Q: What does r²SCAN give for In<sub>5</sub>AlP<sub>5</sub>As in P3m1, trigonal?
A: The volume is 25 Å³ per atom.